First-principles data

At the DFT (PBEsol) level, TaVSe5 (I4mm) (at 4 GPa) shows a lattice constant a of 6.585 Å, a lattice constant c of 10.61 Å, a density of 4.526 g/cm³, a mean distance to the nearest neighbour of 2.276 Å, a shortest distance from V to its first shell of neighbours of 2.201 Å and a longest distance from V to its first shell of neighbours of 2.307 Å. In the lab, Cs2NaLaCl6 (Fm-3m) shows a = 10.992 Å (elpasolite (cubic K2NaAlF6 type), powder X-ray diffraction). In the lab, Cs2NaLaCl6 (elpasolite, Fm-3m) shows a density of 3.26 g/cm³ (single crystal, Ce-doped). At the DFT (PBE) level, elpasolite Cs2NaLaCl6 (Fm-3m) shows a lattice constant a of 11.15 Å, a density of 3.066 g/cm³ and a mean distance to the nearest neighbour of 3.012 Å.